Simulation summary

MgGeO$_{3}$ in C2/m, (100) surface plane, 18.5-Å-thick slab; revPBE; EA 4.65 eV